Calculated properties

Al3N2P (P3m1)
functional: TPSS
N(E) within ~0.2 eV of E<sub>F</sub>: 0.114 states/eV per atom